Simulation summary

DFT (r2SCAN) gives the Ga$_\text{In}$ defect in Pt$_8$In$_2$As (P4/mmm) (1 of 8 replaced) a substitutional energy of 0.09 eV. DFT-PBEsol predicts that As$_3$P (10$\bar{1}$1) (R$\bar{3}$m) (film 10.8 angstroms in thickness) has a work function Φ of 4.55 eV. PET-OMat-S (machine-learned potential) gives the Mg$_\text{In}$ defect (next to 4 As) in In$_2$Ga$_4$P$_3$As$_3$ (P3m1) (1 of 6 replaced) a substitutional energy of -0.36 eV. hybrid DFT (HSE06) predicts that a two-dimensional crystal of BiSbSeTe$_2$ (P2/m) (1-layer slab) has a calculated smallest direct gap of 1.414 eV. DFT (LDA) gives the V$_\text{N}^{0}$ defect in Al$_3$InN$_4$ (P$\bar{4}$3m) (32-atom host supercell, chemical potentials taken from the elemental phases) (remark: doubtful: it includes the strain energy of another functional's geometry) an energy of formation of 4.83 eV. revPBE+D3(BJ) predicts that β-Ga$_2$O$_3$ (100) (C2/m) (film 11.9 angstroms in thickness) has an ionization potential of 7.00 eV. PBE+D3(BJ) gives a sheet of Sb2Se2Te (R3m) (2 layers) a CBM effective mass of 0.11 m₀. DFT-PBEsol gives the (100) surface of Ga2AlP3 (I-4m2) (7.7 Å film) an ionization potential of 5.50 eV.